Relaxed structures from a DFT study of Sc on Si's site at the Si core of the Lomer edge dislocation in SiC (F-43m)

They can include metastable forms and reference structures, such as a clean host or a free molecule. Learned potentials proposed many of the starting structures, and made any amorphous part.

The defect in the dipole's cell (C280ScSi279, net moment 1 μB), relaxed in r2SCAN:
560
Lattice="15.3561 -15.482 -1.5404 15.3562 15.482 1.5401 0 0 12.3218" pbc="T T T"
Si 15.306 -13.825 0
C 13.91 -12.654 0.001
C 16.957 -12.729 0.001
Si 15.747 -9.397 0.001
Si 18.827 -9.441 0.004
Si 12.737 -9.319 0.001
Si 9.729 -9.207 0.001
C 20.437 -8.362 -0.002
C 14.274 -8.263 0
C 17.311 -8.303 0.002
C 8.188 -8.193 0.001
C 11.27 -8.206 0
Si 6.646 -5.16 0.001
Si 9.724 -5.157 0
Si 12.731 -5.064 -0.001
Si 15.729 -4.986 0
Si 18.821 -4.951 0
Si 21.966 -4.884 0
Si 25.12 -4.882 0.001
C 8.185 -4.174 -0.001
C 5.17 -4.063 0.002
C 11.191 -4.048 -0.002
C 14.161 -3.901 0
C 17.214 -3.86 0
C 20.339 -3.793 0
C 26.746 -3.792 0.001
C 23.542 -3.695 0
Si 6.981 -1.057 0.017
Si 9.324 -1.01 -0.006
Si 4.147 -0.697 0.018
Si 12.194 -0.664 0
Si 1.113 -0.588 0.001
Si 15.251 -0.58 0
Si 18.356 -0.516 0
Si 28.725 -0.519 0.001
Si 21.55 -0.367 0
Si 25.534 -0.368 0.001
C 5.775 0.282 0.111
C 15.061 -14.909 1.541
Si 14.072 -11.566 1.541
Si 17.121 -11.634 1.541
C 18.757 -10.561 1.542
C 15.662 -10.49 1.541
C 12.676 -10.375 1.541
Si 8.188 -7.181 1.541
Si 11.272 -7.184 1.54
Si 14.285 -7.193 1.54
Si 17.324 -7.191 1.541
Si 20.438 -7.211 1.539
Si 23.545 -7.212 1.54
C 6.641 -6.175 1.541
C 9.735 -6.173 1.54
C 12.775 -6.113 1.539
C 15.785 -6.08 1.54
C 18.868 -6.078 1.54
C 21.989 -6.039 1.54
Si 8.189 -3.178 1.544
Si 5.236 -3.027 1.546
Si 11.118 -3.003 1.537
Si 14.038 -2.816 1.54
Si 17.096 -2.759 1.54
Si 20.256 -2.669 1.54
Si 26.828 -2.669 1.541
Si 23.542 -2.54 1.541
C 9.593 -2.032 1.534
C 12.443 -1.75 1.539
C 15.465 -1.668 1.54
C 18.56 -1.612 1.54
C 28.521 -1.614 1.541
C 21.771 -1.482 1.54
C 25.312 -1.482 1.541
Si 6.16 1.391 1.549
Si 10.144 1.448 1.537
Si 3.031 1.587 1.537
Si 13.332 1.602 1.54
Si 16.421 1.662 1.54
Si 19.44 1.757 1.54
Si 27.645 1.755 1.541
Si 22.255 2.083 1.541
Si 24.832 2.083 1.541
C 8.242 2.416 1.528
C 4.752 2.651 1.547
C 11.61 2.661 1.54
C 14.771 2.758 1.54
C 17.82 2.829 1.54
C 20.703 3.047 1.54
C 26.384 3.047 1.541
C 23.544 3.321 1.541
Si 6.633 5.927 1.533
Si 9.777 5.964 1.548
Si 12.914 6.046 1.543
Si 15.989 6.086 1.541
Si 18.996 6.163 1.541
Si 22.004 6.275 1.541
C 8.194 7.108 1.541
C 11.315 7.144 1.548
C 14.425 7.181 1.542
C 17.458 7.217 1.541
C 20.463 7.275 1.541
Si 18.99 10.406 1.542
Si 12.911 10.534 1.542
Si 15.995 10.489 1.542
C 14.512 11.62 1.542
C 17.557 11.569 1.542
C 6.767 -2.072 1.556
C 3.899 -1.785 1.552
Si 15.311 -13.823 3.081
C 13.914 -12.654 3.081
C 16.965 -12.729 3.081
Si 15.746 -9.396 3.081
Si 18.827 -9.443 3.08
Si 12.737 -9.319 3.081
Si 9.73 -9.207 3.081
C 20.434 -8.359 3.081
C 14.275 -8.263 3.081
C 17.312 -8.304 3.08
C 8.189 -8.194 3.081
C 11.271 -8.206 3.08
Si 6.649 -5.162 3.082
Si 9.728 -5.16 3.082
Si 12.732 -5.065 3.079
Si 15.73 -4.986 3.081
Si 18.822 -4.951 3.081
Si 21.966 -4.883 3.081
Si 25.12 -4.881 3.081
C 8.191 -4.18 3.083
C 5.173 -4.067 3.084
C 11.193 -4.05 3.078
C 14.163 -3.902 3.08
C 17.215 -3.861 3.08
C 20.339 -3.793 3.081
C 26.746 -3.792 3.081
C 23.542 -3.694 3.081
Si 7.029 -1.046 3.085
Si 9.332 -1.029 3.081
Si 4.164 -0.693 3.083
Si 12.195 -0.67 3.081
Si 1.119 -0.589 3.081
Si 15.25 -0.58 3.081
Si 18.355 -0.516 3.081
Si 28.728 -0.518 3.081
Si 21.55 -0.366 3.081
Si 25.535 -0.367 3.081
C 5.885 0.367 3.105
C 10.479 0.383 3.08
C 2.79 0.508 3.082
C 13.579 0.518 3.081
C 16.666 0.576 3.081
C 19.762 0.672 3.081
C 27.323 0.671 3.081
C 22.725 1.067 3.081
C 24.361 1.067 3.081
Si 8.198 3.572 3.074
Si 4.904 3.757 3.082
Si 11.474 3.765 3.08
Si 14.612 3.851 3.081
Si 17.66 3.917 3.081
Si 20.61 4.099 3.081
Si 26.478 4.099 3.081
Si 23.544 4.286 3.081
C 6.599 4.773 3.078
C 9.789 4.789 3.082
C 12.978 4.925 3.081
C 16.071 4.993 3.081
C 19.057 5.107 3.081
C 22.015 5.269 3.081
C 25.074 5.269 3.081
Si 11.303 8.284 3.084
Si 14.408 8.29 3.082
Si 17.443 8.284 3.082
Si 20.459 8.296 3.081
C 9.743 9.446 3.082
C 12.868 9.411 3.083
C 15.943 9.398 3.082
C 18.952 9.361 3.082
Si 17.676 12.646 3.087
Si 14.629 12.721 3.082
C 16.255 13.806 3.082
C 15.061 -14.909 4.621
Si 14.072 -11.566 4.621
Si 17.121 -11.634 4.621
C 18.757 -10.561 4.619
C 15.662 -10.49 4.621
C 12.676 -10.374 4.621
Si 8.19 -7.182 4.621
Si 11.274 -7.186 4.621
Si 14.286 -7.193 4.621
Si 17.324 -7.191 4.62
Si 20.439 -7.211 4.622
Si 23.545 -7.212 4.621
C 6.642 -6.177 4.621
C 9.737 -6.176 4.621
C 12.776 -6.113 4.621
C 15.786 -6.08 4.62
C 18.868 -6.078 4.621
C 21.989 -6.039 4.621
Si 8.188 -3.175 4.622
Si 5.245 -3.024 4.622
Si 11.122 -3.008 4.621
Si 14.039 -2.817 4.621
Si 17.096 -2.759 4.621
Si 20.256 -2.669 4.621
Si 26.829 -2.669 4.621
Si 23.542 -2.54 4.621
C 6.766 -2.057 4.622
C 9.6 -2.042 4.622
C 3.919 -1.77 4.621
C 12.445 -1.753 4.621
C 15.465 -1.669 4.621
C 18.56 -1.612 4.621
C 28.524 -1.614 4.621
C 21.771 -1.482 4.621
C 25.314 -1.482 4.621
Si 6.232 1.432 4.621
Si 10.141 1.44 4.621
Si 3.045 1.592 4.621
Si 13.329 1.601 4.621
Si 16.419 1.662 4.621
Si 19.439 1.757 4.621
Si 27.647 1.756 4.621
Si 22.255 2.084 4.621
Si 24.832 2.083 4.621
C 8.195 2.408 4.621
C 4.776 2.653 4.621
C 11.6 2.658 4.621
C 14.766 2.758 4.621
C 17.818 2.829 4.621
C 20.702 3.047 4.621
C 26.385 3.047 4.621
C 23.544 3.321 4.621
Si 6.626 5.936 4.621
Si 9.759 5.946 4.621
Si 12.906 6.042 4.621
Si 15.985 6.084 4.621
Si 18.995 6.162 4.621
Si 22.004 6.275 4.621
C 8.189 7.107 4.621
C 11.304 7.133 4.621
C 14.42 7.178 4.621
C 17.456 7.216 4.621
C 20.462 7.274 4.621
Si 18.991 10.404 4.623
Si 12.911 10.536 4.622
Si 15.994 10.488 4.623
C 14.513 11.621 4.622
C 17.556 11.564 4.625
C 5.884 0.367 6.137
Si 15.306 -13.825 6.162
C 13.91 -12.654 6.161
C 16.957 -12.729 6.161
Si 15.747 -9.397 6.16
Si 18.827 -9.441 6.157
Si 12.737 -9.319 6.162
Si 9.73 -9.207 6.161
C 20.437 -8.362 6.163
C 14.274 -8.263 6.161
C 17.311 -8.302 6.159
C 8.189 -8.194 6.162
C 11.271 -8.206 6.162
Si 6.649 -5.162 6.161
Si 9.728 -5.16 6.161
Si 12.732 -5.065 6.162
Si 15.73 -4.986 6.161
Si 18.821 -4.951 6.161
Si 21.966 -4.884 6.161
Si 25.121 -4.882 6.161
C 8.191 -4.179 6.16
C 5.173 -4.067 6.159
C 11.194 -4.05 6.164
C 14.163 -3.902 6.161
C 17.215 -3.861 6.161
C 20.339 -3.793 6.161
C 26.746 -3.792 6.161
C 23.542 -3.695 6.161
Si 7.029 -1.045 6.158
Si 9.332 -1.029 6.162
Si 4.164 -0.693 6.16
Si 12.195 -0.67 6.162
Si 1.119 -0.589 6.162
Si 15.25 -0.58 6.161
Si 18.355 -0.516 6.161
Si 28.728 -0.519 6.161
Si 21.55 -0.366 6.161
Si 25.535 -0.367 6.161
C 10.479 0.383 6.162
C 2.79 0.508 6.16
C 13.579 0.518 6.161
C 16.667 0.576 6.161
C 19.762 0.672 6.161
C 27.323 0.671 6.161
C 22.725 1.067 6.161
C 24.361 1.067 6.161
Si 8.198 3.572 6.168
Si 4.903 3.758 6.16
Si 11.474 3.765 6.162
Si 14.612 3.851 6.161
Si 17.66 3.917 6.161
Si 20.611 4.099 6.161
Si 26.478 4.099 6.161
Si 23.544 4.286 6.161
C 6.599 4.773 6.164
C 9.788 4.789 6.16
C 12.978 4.925 6.161
C 16.071 4.993 6.161
C 19.057 5.107 6.161
C 22.015 5.269 6.161
C 25.074 5.27 6.161
Si 11.303 8.284 6.158
Si 14.407 8.289 6.16
Si 17.443 8.283 6.161
Si 20.459 8.294 6.161
C 9.743 9.446 6.161
C 12.867 9.411 6.159
C 15.941 9.395 6.161
C 18.952 9.358 6.161
Si 14.631 12.721 6.161
Si 17.682 12.65 6.161
C 16.261 13.807 6.161
C 15.05 -14.912 7.701
Si 14.07 -11.567 7.702
Si 17.117 -11.638 7.703
C 18.749 -10.553 7.694
C 15.659 -10.49 7.701
C 12.675 -10.374 7.702
Si 8.188 -7.181 7.702
Si 11.273 -7.184 7.702
Si 14.285 -7.193 7.702
Si 17.324 -7.193 7.701
Si 20.439 -7.212 7.702
Si 23.548 -7.212 7.702
C 6.641 -6.175 7.702
C 9.735 -6.173 7.703
C 12.775 -6.113 7.702
C 15.786 -6.08 7.701
C 18.868 -6.079 7.701
C 21.99 -6.04 7.701
Si 8.189 -3.178 7.7
Si 5.236 -3.027 7.697
Si 11.118 -3.003 7.705
Si 14.038 -2.816 7.701
Si 17.096 -2.759 7.701
Si 20.256 -2.669 7.701
Si 26.828 -2.669 7.701
Si 23.542 -2.54 7.701
C 6.766 -2.072 7.688
C 9.593 -2.033 7.71
C 3.899 -1.785 7.69
C 12.444 -1.751 7.703
C 15.465 -1.668 7.701
C 18.56 -1.612 7.701
C 28.521 -1.615 7.701
C 21.771 -1.482 7.701
C 25.313 -1.482 7.701
Si 6.16 1.392 7.693
Si 10.145 1.448 7.705
Si 3.031 1.587 7.705
Si 13.332 1.602 7.702
Si 16.421 1.662 7.701
Si 19.441 1.757 7.701
Si 27.645 1.755 7.702
Si 22.255 2.084 7.701
Si 24.832 2.083 7.702
C 8.241 2.416 7.715
C 4.752 2.651 7.695
C 11.61 2.661 7.702
C 14.771 2.758 7.701
C 17.82 2.829 7.701
C 20.703 3.047 7.701
C 26.384 3.047 7.702
C 23.544 3.321 7.701
Si 6.633 5.927 7.709
Si 9.777 5.963 7.694
Si 12.914 6.046 7.699
Si 15.989 6.085 7.701
Si 18.997 6.162 7.701
Si 22.004 6.275 7.701
C 8.194 7.108 7.702
C 11.315 7.144 7.694
C 14.425 7.18 7.7
C 17.458 7.216 7.701
C 20.464 7.275 7.702
Si 18.991 10.404 7.7
Si 12.911 10.534 7.7
Si 15.994 10.487 7.699
C 14.513 11.62 7.701
C 17.556 11.564 7.697
C 5.774 0.282 9.131
Si 15.299 -13.826 9.242
C 13.902 -12.655 9.242
C 16.933 -12.736 9.241
Si 15.746 -9.397 9.242
Si 18.828 -9.445 9.242
Si 12.737 -9.319 9.242
Si 9.729 -9.207 9.242
C 20.437 -8.363 9.242
C 14.274 -8.263 9.242
C 17.311 -8.305 9.241
C 8.189 -8.193 9.242
C 11.27 -8.206 9.242
Si 6.646 -5.16 9.242
Si 9.724 -5.157 9.243
Si 12.731 -5.065 9.243
Si 15.729 -4.986 9.242
Si 18.821 -4.952 9.241
Si 21.967 -4.884 9.241
Si 25.121 -4.882 9.242
C 8.185 -4.174 9.244
C 5.17 -4.063 9.241
C 11.191 -4.048 9.244
C 14.161 -3.901 9.242
C 17.214 -3.86 9.241
C 20.339 -3.793 9.241
C 26.746 -3.792 9.242
C 23.543 -3.695 9.241
Si 6.982 -1.056 9.226
Si 9.324 -1.01 9.249
Si 4.147 -0.697 9.224
Si 12.194 -0.664 9.242
Si 1.113 -0.588 9.242
Si 15.251 -0.58 9.241
Si 18.356 -0.516 9.241
Si 28.725 -0.52 9.242
Si 21.55 -0.367 9.241
Si 25.534 -0.368 9.242
C 10.485 0.394 9.248
C 2.765 0.504 9.24
C 13.585 0.519 9.242
C 16.67 0.576 9.241
C 19.764 0.671 9.241
C 27.319 0.67 9.242
C 22.725 1.067 9.241
C 24.36 1.067 9.242
Si 4.89 3.744 9.248
Si 11.504 3.773 9.242
Si 14.624 3.853 9.242
Si 17.665 3.917 9.242
Si 20.613 4.099 9.241
Si 26.477 4.098 9.242
Si 23.545 4.286 9.242
C 9.834 4.83 9.225
C 12.997 4.933 9.239
C 16.079 4.995 9.241
C 19.06 5.108 9.242
C 22.016 5.27 9.242
C 25.074 5.27 9.242
Si 11.305 8.285 9.239
Si 14.41 8.29 9.241
Si 17.444 8.284 9.241
Si 20.459 8.296 9.242
C 9.745 9.446 9.241
C 12.869 9.411 9.241
C 15.944 9.398 9.241
C 18.953 9.361 9.241
Si 17.676 12.646 9.235
Si 14.629 12.72 9.241
C 16.255 13.805 9.241
Si 8.303 3.596 9.252
C 6.619 4.755 9.253
C 15.05 -14.912 10.782
Si 14.07 -11.567 10.782
Si 17.117 -11.639 10.78
C 18.749 -10.553 10.789
C 15.659 -10.49 10.782
C 12.674 -10.374 10.782
Si 8.188 -7.181 10.782
Si 11.272 -7.184 10.782
Si 14.285 -7.193 10.782
Si 17.324 -7.193 10.782
Si 20.438 -7.212 10.78
Si 23.548 -7.212 10.781
C 6.64 -6.175 10.782
C 9.734 -6.174 10.782
C 12.775 -6.113 10.782
C 15.786 -6.08 10.782
C 18.868 -6.079 10.781
C 21.99 -6.04 10.781
Si 8.178 -3.168 10.783
Si 5.229 -3.022 10.783
Si 11.114 -3 10.782
Si 14.036 -2.815 10.782
Si 17.095 -2.758 10.781
Si 20.256 -2.669 10.781
Si 26.828 -2.669 10.782
Si 23.542 -2.54 10.782
C 6.752 -2.054 10.783
C 9.586 -2.028 10.782
C 3.904 -1.769 10.782
C 12.441 -1.749 10.782
C 15.464 -1.668 10.782
C 18.559 -1.612 10.781
C 28.52 -1.615 10.782
C 21.771 -1.482 10.782
C 25.312 -1.482 10.782
Sc 6.473 1.473 10.782
Si 10.196 1.505 10.782
Si 3.039 1.592 10.782
Si 13.353 1.611 10.782
Si 16.429 1.663 10.782
Si 19.444 1.757 10.782
Si 27.641 1.754 10.782
Si 22.256 2.083 10.782
Si 24.831 2.082 10.782
C 8.535 2.52 10.782
C 4.631 2.694 10.781
C 11.679 2.667 10.782
C 14.793 2.759 10.782
C 17.828 2.829 10.782
C 20.706 3.048 10.782
C 26.381 3.048 10.782
C 23.544 3.321 10.782
Si 6.635 5.927 10.782
Si 9.782 5.964 10.782
Si 12.919 6.047 10.782
Si 15.991 6.086 10.782
Si 18.998 6.163 10.782
Si 22.004 6.275 10.782
C 8.197 7.108 10.782
C 11.319 7.144 10.782
C 14.428 7.182 10.782
C 17.46 7.218 10.782
C 20.464 7.275 10.782
Si 18.99 10.406 10.782
Si 12.911 10.534 10.782
Si 15.995 10.489 10.782
C 14.513 11.62 10.782
C 17.558 11.568 10.781
C 10.485 0.394 12.317
C 2.765 0.504 12.324
C 13.585 0.519 12.321
C 16.67 0.576 12.322
C 19.764 0.671 12.322
C 27.319 0.67 12.322
C 22.725 1.067 12.322
C 24.36 1.067 12.322
Si 8.303 3.596 12.313
Si 4.89 3.744 12.316
Si 11.504 3.773 12.322
Si 14.624 3.853 12.322
Si 17.665 3.917 12.322
Si 20.612 4.099 12.322
Si 26.477 4.098 12.323
Si 23.545 4.286 12.322
C 6.619 4.755 12.311
C 9.834 4.83 12.339
C 12.997 4.933 12.325
C 16.079 4.995 12.323
C 19.06 5.108 12.322
C 22.016 5.27 12.322
C 25.074 5.27 12.322
Si 11.305 8.285 12.325
Si 14.41 8.291 12.323
Si 17.444 8.285 12.323
Si 20.459 8.296 12.322
C 9.745 9.446 12.323
C 12.869 9.411 12.323
C 15.944 9.398 12.323
C 18.952 9.362 12.323
Si 14.629 12.72 12.323
Si 17.679 12.653 12.322
C 16.253 13.806 12.322
